Relaxed structures from a DFT study of CH2CHCH2 adsorbed on Si-terminated NiSi2(111) precovered with 7.8 Si per nm²

They can include metastable forms and reference structures, such as a clean host or a free molecule. Learned potentials proposed many of the starting structures, and made any amorphous part.

A slab (C3H5Ni36Si81), relaxed in rev-vdW-DF2 with the first 54 atoms held:
125
Lattice="11.5344 0 0 -5.7672 9.9891 0 0 0 27.5" pbc="T T F"
Si 0 2.22 6
Si 3.845 2.22 6
Si 7.69 2.22 6
Si -1.922 5.55 6
Si 1.922 5.55 6
Si 5.767 5.55 6
Si -3.845 8.879 6
Si 0 8.879 6
Si 3.845 8.879 6
Ni 1.922 1.11 6.785
Ni 5.767 1.11 6.785
Ni 9.612 1.11 6.785
Ni 0 4.44 6.785
Ni 3.845 4.44 6.785
Ni 7.69 4.44 6.785
Ni -1.922 7.769 6.785
Ni 1.922 7.769 6.785
Ni 5.767 7.769 6.785
Si 0 0 7.57
Si 3.845 0 7.57
Si 7.69 0 7.57
Si -1.922 3.33 7.57
Si 1.922 3.33 7.57
Si 5.767 3.33 7.57
Si -3.845 6.659 7.57
Si 0 6.659 7.57
Si 3.845 6.659 7.57
Si 1.922 1.11 9.139
Si 5.767 1.11 9.139
Si 9.612 1.11 9.139
Si 0 4.44 9.139
Si 3.845 4.44 9.139
Si 7.69 4.44 9.139
Si -1.922 7.769 9.139
Si 1.922 7.769 9.139
Si 5.767 7.769 9.139
Ni 0 0 9.924
Ni 3.845 0 9.924
Ni 7.69 0 9.924
Ni -1.922 3.33 9.924
Ni 1.922 3.33 9.924
Ni 5.767 3.33 9.924
Ni -3.845 6.659 9.924
Ni 0 6.659 9.924
Ni 3.845 6.659 9.924
Si 0 2.22 10.709
Si 3.845 2.22 10.709
Si 7.69 2.22 10.709
Si -1.922 5.55 10.709
Si 1.922 5.55 10.709
Si 5.767 5.55 10.709
Si -3.845 8.879 10.709
Si 0 8.879 10.709
Si 3.845 8.879 10.709
Si -1.867 3.302 12.279
Si 1.946 3.316 12.275
Si 5.804 3.296 12.272
Si -3.799 6.631 12.279
Si 0.053 6.638 12.277
Si 3.881 6.641 12.269
Si -5.743 9.976 12.281
Si -1.901 9.972 12.285
Si 1.971 9.961 12.276
Ni 3.868 2.21 13.045
Ni 7.745 2.185 13.04
Ni 5.804 5.51 13.021
Ni -3.831 8.855 13.041
Ni 0.041 2.201 13.087
Ni -1.854 5.52 13.066
Ni 1.976 5.529 13.069
Ni 0.038 8.865 13.055
Ni 3.884 8.851 13.078
Si 1.959 1.082 13.844
Si 5.804 1.105 13.806
Si 7.741 4.407 13.801
Si 5.8 7.718 13.834
Si -1.893 7.75 13.799
Si 9.661 1.082 13.884
Si 0.065 4.412 13.913
Si 3.889 4.417 13.867
Si 1.953 7.753 13.879
Si 3.842 2.232 15.411
Si 7.791 2.155 15.413
Si -1.81 5.492 15.446
Si 5.806 5.471 15.361
Si 1.97 5.553 15.44
Si -3.859 8.831 15.41
Si 0.051 8.872 15.429
Si 0.086 2.196 15.499
Si 3.904 8.843 15.463
Ni 5.776 1.156 16.084
Ni 7.745 4.394 16.08
Ni -1.918 7.755 16.074
Ni 1.973 1.039 16.157
Ni 9.686 1.071 16.204
Ni 3.903 4.415 16.211
Ni 5.802 7.635 16.152
Ni 1.925 7.802 16.21
Ni 0.09 4.42 16.259
Si -3.778 6.591 16.895
Si 3.804 6.654 16.916
Si 5.83 9.876 16.941
Si -1.873 9.955 16.875
Si 7.748 0.013 17.038
Si -1.814 3.269 17.015
Si 5.856 3.341 16.997
Si 2.022 3.314 17.066
Si 0.034 6.658 17.065
Si 6.105 1.042 18.439
Si 8.091 4.184 18.444
Si 2.376 1.495 18.549
Si 5.675 6.852 18.547
Si -1.685 7.674 18.455
Si 4.32 4.745 18.663
H -4.306 8.999 18.673
C -5.282 9.524 18.791
H -0.02 1.599 19.386
Si -3.532 6.386 19.368
H 4.245 8.794 19.353
Si -1.599 9.981 19.352
C 0.806 0.871 19.468
Si 6.202 3.18 19.504
C 5.308 8.512 19.453
H 1.052 0.745 20.538
H 5.538 8.395 20.526

A slab (C3H5Ni36Si81), relaxed in rev-vdW-DF2 with the first 54 atoms held:
125
Lattice="11.5344 0 0 -5.7672 9.9891 0 0 0 27.5" pbc="T T F"
Si 0 2.22 6
Si 3.845 2.22 6
Si 7.69 2.22 6
Si -1.922 5.55 6
Si 1.922 5.55 6
Si 5.767 5.55 6
Si -3.845 8.879 6
Si 0 8.879 6
Si 3.845 8.879 6
Ni 1.922 1.11 6.785
Ni 5.767 1.11 6.785
Ni 9.612 1.11 6.785
Ni 0 4.44 6.785
Ni 3.845 4.44 6.785
Ni 7.69 4.44 6.785
Ni -1.922 7.769 6.785
Ni 1.922 7.769 6.785
Ni 5.767 7.769 6.785
Si 0 0 7.57
Si 3.845 0 7.57
Si 7.69 0 7.57
Si -1.922 3.33 7.57
Si 1.922 3.33 7.57
Si 5.767 3.33 7.57
Si -3.845 6.659 7.57
Si 0 6.659 7.57
Si 3.845 6.659 7.57
Si 1.922 1.11 9.139
Si 5.767 1.11 9.139
Si 9.612 1.11 9.139
Si 0 4.44 9.139
Si 3.845 4.44 9.139
Si 7.69 4.44 9.139
Si -1.922 7.769 9.139
Si 1.922 7.769 9.139
Si 5.767 7.769 9.139
Ni 0 0 9.924
Ni 3.845 0 9.924
Ni 7.69 0 9.924
Ni -1.922 3.33 9.924
Ni 1.922 3.33 9.924
Ni 5.767 3.33 9.924
Ni -3.845 6.659 9.924
Ni 0 6.659 9.924
Ni 3.845 6.659 9.924
Si 0 2.22 10.709
Si 3.845 2.22 10.709
Si 7.69 2.22 10.709
Si -1.922 5.55 10.709
Si 1.922 5.55 10.709
Si 5.767 5.55 10.709
Si -3.845 8.879 10.709
Si 0 8.879 10.709
Si 3.845 8.879 10.709
Si -1.874 3.292 12.278
Si 1.946 3.312 12.273
Si 5.796 3.321 12.285
Si -3.788 6.64 12.281
Si 0.052 6.625 12.28
Si 3.873 6.641 12.282
Si -5.741 9.966 12.269
Si -1.894 9.988 12.273
Si 1.963 9.96 12.275
Ni 5.81 5.552 13.028
Ni -3.808 8.874 13.039
Ni 0.03 8.859 13.019
Ni 0.046 2.179 13.073
Ni 3.865 2.219 13.061
Ni 7.721 2.189 13.053
Ni -1.853 5.501 13.07
Ni 1.966 5.513 13.089
Ni 3.878 8.855 13.079
Si 5.785 1.086 13.805
Si 7.728 4.42 13.794
Si -1.883 7.74 13.797
Si 1.941 7.742 13.831
Si 5.814 7.762 13.845
Si 1.968 1.095 13.892
Si 9.646 1.089 13.877
Si 0.066 4.388 13.921
Si 3.903 4.439 13.858
Si 7.743 2.172 15.422
Si 3.835 2.252 15.435
Si 5.846 5.584 15.395
Si -3.789 8.894 15.383
Si 0.05 8.853 15.381
Si 0.039 2.173 15.45
Si -1.787 5.479 15.451
Si 2.001 5.488 15.503
Si 3.878 8.826 15.457
Ni 5.736 1.109 16.085
Ni 7.746 4.433 16.071
Ni 1.913 7.737 16.117
Ni -1.882 7.752 16.076
Ni 9.599 1.066 16.206
Ni 3.985 4.492 16.178
Ni 5.863 7.781 16.184
Ni 1.997 1.095 16.258
Ni 0.095 4.357 16.273
Si 0.006 0.035 16.907
Si 5.869 3.311 16.885
Si -3.759 6.619 16.882
Si 0.076 6.591 17
Si 3.888 6.722 16.951
Si -1.884 9.905 17.006
Si 1.934 9.911 16.98
Si -1.879 3.283 17.069
Si 2.056 3.305 17.147
Si 6.001 0.713 18.427
Si -1.568 7.486 18.44
Si 3.969 3.938 18.502
Si 7.885 4.195 18.456
Si 6.426 8.189 18.529
Si 1.832 0.457 18.687
C 3.821 6.883 18.892
H 2.761 7.131 19.085
H 4.219 9.002 19.246
Si 6.008 2.876 19.372
Si -3.529 6.451 19.36
C 4.711 8.027 19.415
C 4.155 5.543 19.542
Si -1.602 9.609 19.511
H 5.229 5.528 19.809
H 3.614 5.403 20.495
H 4.869 7.926 20.503
